First-principles data

r2SCAN, from the optical spectrum run on B33 ZrNi (#63) finished: plasma energy of the free electrons = 3.68 eV
r2SCAN, from the optical spectrum run on orthorhombic HoMn₂PN (#63) finished: plasma energy of the free electrons = 2.30 eV
r2SCAN, from the optical spectrum run on ScRuGe (P-62m) finished: plasma energy of the free electrons = 2.86 eV
r2SCAN, from the optical spectrum run on tetragonal NdCu₂Si₂ (#139) finished: plasma energy of the free electrons = 5.26 eV
r2SCAN, from the optical spectrum run on V2Mn3Ga (P-3m1) finished: plasma energy of the free electrons = 3.78 eV
r2SCAN+rVV10, from the optical spectrum run on monoclinic V₅Te₈ (#12) finished: plasma energy of the free electrons = 1.17 eV
r2SCAN, from the optical spectrum run on monoclinic Hf₂Ni₂P₃ (#12) finished: plasma energy of the free electrons = 2.65 eV
r2SCAN, from the optical spectrum run on RbB6 (Pm-3m) finished: plasma energy of the free electrons = 4.31 eV